DFT results

Calculations on tetragonal Ti2TaAg [P4/mmm, #123] with DFT (r2SCAN) yield a plasma frequency of 3.48 eV, a root-mean-square Fermi velocity of 3.40 ×10⁵ m/s, a figure of merit ρ_0λ of 14.7 ×10⁻¹⁶ Ω m², a minimum plasma frequency of 2.49 eV, a largest principal plasma frequency of 3.89 eV and a ρ × λ (best axis) of 11.9 ×10⁻¹⁶ Ω m².
Calculations on tetragonal LaZn2Ge [P4/mmm, #123] with DFT (r2SCAN) yield a plasma frequency of 5.41 eV, a root-mean-square Fermi velocity of 7.85 ×10⁵ m/s, a figure of merit ρ_0λ of 13.8 ×10⁻¹⁶ Ω m², a minimum plasma frequency of 5.30 eV, a largest principal plasma frequency of 5.62 eV and a ρ × λ (best axis) of 13.3 ×10⁻¹⁶ Ω m².
With DFT (r2SCAN), we obtain for 1T-LiTiS2 [P-3m1, #164] a plasma frequency of 2.31 eV, a root-mean-square Fermi velocity of 3.27 ×10⁵ m/s, a figure of merit ρ_0λ of 31.6 ×10⁻¹⁶ Ω m², a minimum plasma frequency of 1.15 eV, a largest principal plasma frequency of 2.71 eV and a ρ × λ (best axis) of 23.2 ×10⁻¹⁶ Ω m².
Calculations on trigonal Ti3NbIn2N2 [P3m1, #156] with DFT (r2SCAN) yield a plasma frequency of 3.28 eV, a root-mean-square Fermi velocity of 3.42 ×10⁵ m/s, a figure of merit ρ_0λ of 17.6 ×10⁻¹⁶ Ω m², a minimum plasma frequency of 2.02 eV, a largest principal plasma frequency of 3.76 eV and a ρ × λ (best axis) of 13.5 ×10⁻¹⁶ Ω m².